Crystal, Symmetry, System, Method, Remark, Result, lab value
PdTe2 (palladium ditelluride), P-3m1, "(10-10) surface plane, 17.5 Å film", r²SCAN+rVV10, -, DOS within ~0.2 eV of E_F 0.388 states/eV per atom, -
Li-Zn compound LiZn, Pm-3m, "(110) surface plane, 6.4 Å film", PBE+D3(BJ), doubtful: it includes the strain energy of another functional's geometry, E_surf 1.11 J m-2, -
Pt2Cu3, R-3m, -, EAM (force field), -, C44 40.58 GPa, -
CaHgSb, P-62m, "(10-10) surface, 20.7 Å film", PBE+D3, -, E_vac − E_F 3.24 eV, -
niobium molybdenum nitride NbMoN2, Pmm2, -, DFT-LDA, -, DOS within ~0.4 eV of E_F 0.382 states/eV per atom, -
(010)-oriented Nb2AsP surface, Imm2, 5.1 Å film, GGA-PBEsol, -, E_surf 2.79 J m-2, -
In, I4/mmm, "(001) surface, 9.2 Å film", GGA-PBE, -, E_vac − E_F 3.90 eV, "In (I4/mmm): work function = 4.09 eV (polycrystal, photoelectric effect)"
Fe-Co-Ni compound Fe2Co3Ni3, Pmmm, -, PET-OMat-S (machine-learned potential), -, arithmetic mean of the Voigt and Reuss shear moduli 86.85 GPa; E_Hill 224.2 GPa, -
(11-20)-oriented In5As2Sb3 surface, R3m, 6.7 Å film, r²SCAN, -, IP 4.94 eV, -
Ta-Co-Cu compound TaCo2Cu, P3m1, "(11-20) surface plane, 8.0 Å film", GGA-PBEsol, -, DOS within ~0.2 eV of E_F 1.166 states/eV per atom; electron spin polarization in an energy window around E_F -29.11 %; largest local spin magnetic moment μ_spin 1.573 μB, -
Fe (iron), Fm-3m, "(111) surface plane, 13.8 Å film", GGA-PBE, doubtful, E_vac − E_F 5.16 eV, "Fe (Im-3m): work function = 4.3 eV (single crystal, (111) face)"
bct C, I4/mmm, "neutral C vacancy, 32-atom cell", DFT-LDA, -, mean radial shift ⟨Δr⟩ of the defect's first neighbours (negative if inward) 0.122 angstrom; largest atomic shift in the host crystal 0.164 angstrom, -